Calculated properties

According to optB86b-vdW, Be2Si2P3As [Pm] (P1 order with 50% unlike pairs) (remark: doubtful: it includes the strain energy of another functional's geometry) has an energy relative to the ordered C2 structure of 72.65 meV/atom.